Computed values

At the r2SCAN meta-GGA level, a neutral Ga antisite on the In site (site 2 of 4) in In2Ga2P3As (R3m) (48-atom cell, from the pure elements) shows an E_form of -0.4 eV.